Computed values

r²SCAN+rVV10 gives Co_{i} in zinc-blende InP in F-43m (remark: a lower state may be missing) a N_unpaired (q = +2) of 3, a N_unpaired (q = +1) of 2, a μ_Co in the PAW sphere at defect charge state q = +2 of 2.19 μ_B and a μ_Co in the PAW sphere at defect charge state q = +1 of 1.79 μ_B.
r2SCAN predicts that Cr_{i} in cubic diamond (C) (remark: a lower state may be missing) has a N_unpaired (q = +2) of 0.0, a N_unpaired (q = +1) of 1, a N_unpaired (q = 0) of 0.0, a N_unpaired (q = -1) of 1, a μ_Cr in the PAW sphere at defect charge state q = +1 of 0.65 μ_B and a μ_Cr in the PAW sphere at defect charge state q = -1 of 0.47 μ_B.
r2SCAN gives interstitial C in wurtzite GaN in P63mc (remark: the spin is unsure; a lower state may be missing) a N_unpaired (q = +4) of 0.0, a N_unpaired (q = +2) of 0.0, a N_unpaired (q = +1) of 1, a N_unpaired (q = -1) of 1, a μ_C in the PAW sphere at defect charge state q = +1 of 0.11 μ_B and a μ_C in the PAW sphere at defect charge state q = -1 of 0.33 μ_B.
r2SCAN predicts that interstitial Ti in ferroelectric LiNbO3 in R3c (remark: the spin is unsure; a lower state may be missing) has a N_unpaired (q = +3) of 1 and a N_unpaired (q = +2) of 0.0.
r2SCAN gives Cd_{Ge} in zinc-blende Ge0.5Si0.5 (remark: the spin is unsure) a N_unpaired (q = 0) of 2, a N_unpaired (q = -1) of 1, a N_unpaired (q = -2) of 0.0, a μ_Cd in the PAW sphere at defect charge state q = 0 of 0.14 μ_B and a μ_Cd in the PAW sphere at defect charge state q = -1 of 0.07 μ_B.
r2SCAN predicts that Fe on Cd's site in zinc-blende CdS in F-43m has a N_unpaired (q = +1) of 5, a N_unpaired (q = 0) of 4, a μ_Fe in the PAW sphere at defect charge state q = +1 of 3.76 μ_B and a μ_Fe in the PAW sphere at defect charge state q = 0 of 3.46 μ_B.
r²SCAN+rVV10 gives Si_{B} in h-BN a N_unpaired (q = +1) of 0.0, a N_unpaired (q = 0) of 1, a N_unpaired (q = -1) of 0.0 and a μ_Si in the PAW sphere at defect charge state q = 0 of 0.26 μ_B.
r2SCAN gives Sb_{Si} in low quartz (SiO2) a N_unpaired (q = +1) of 0.0, a N_unpaired (q = 0) of 1, a N_unpaired (q = -1) of 0.0 and a μ_Sb in the PAW sphere at defect charge state q = 0 of 0.24 μ_B.
r2SCAN gives Ti_{i} in ordered Ga0.125Al0.875N in Cm (chemically ordered alloy) (remark: the spin is unsure; a lower state may be missing) a N_unpaired (q = +4) of 0.0, a N_unpaired (q = +3) of 1, a N_unpaired (q = +2) of 2, a N_unpaired (q = 0) of 2, a N_unpaired (q = -1) of 1 and a N_unpaired (q = -2) of 0.0.
r2SCAN predicts that H_{i} in zinc-blende BP in F-43m has a N_unpaired (q = +1) of 0.0, a N_unpaired (q = 0) of 1 and a N_unpaired (q = -1) of 0.0.
r²SCAN+rVV10 predicts that Cr_{i} in zinc-blende ZnTe (remark: a lower state may be missing; the guest may have taken a host atom's site) has a N_unpaired (q = 0) of 4 and a μ_Cr in the PAW sphere at defect charge state q = 0 of 3.43 μ_B.
r²SCAN+rVV10 predicts that Ni_{In} in ordered In0.75Al0.25As in P-43m (chemically ordered alloy) has a N_unpaired (q = 0) of 3, a N_unpaired (q = -1) of 2, a μ_Ni in the PAW sphere at defect charge state q = 0 of 1.29 μ_B and a μ_Ni in the PAW sphere at defect charge state q = -1 of 1.21 μ_B.
r²SCAN+rVV10 gives interstitial As in AlSb in F-43m (remark: the spin is unsure; a lower state may be missing) a N_unpaired (q = +1) of 0.0, a N_unpaired (q = 0) of 1, a N_unpaired (q = -1) of 0.0 and a μ_As in the PAW sphere at defect charge state q = 0 of 0.12 μ_B.
r2SCAN gives interstitial Si in ScAl7N8 in Cm (an ordered alloy) (remark: the spin is unsure; a lower state may be missing) a N_unpaired (q = +2) of 0.0, a N_unpaired (q = 0) of 0.0, a N_unpaired (q = -1) of 1 and a N_unpaired (q = -2) of 0.0.
r2SCAN gives S_{N} in Si2CN4 in Aea2 (Wyckoff 8b site, 1-fold coordinated by C, mean neighbour distance 1.21 Å) a N_unpaired (q = +1) of 0.0, a N_unpaired (q = 0) of 1, a N_unpaired (q = -1) of 0.0 and a μ_S in the PAW sphere at defect charge state q = 0 of 0.12 μ_B.
r2SCAN predicts that Li_{Ge} in ordered Ge0.25Si0.75 in P-4m2 (chemically ordered alloy) (remark: the spin is unsure) has a N_unpaired (q = 0) of 1, a N_unpaired (q = -2) of 1 and a μ_Li in the PAW sphere at defect charge state q = -2 of 0.04 μ_B.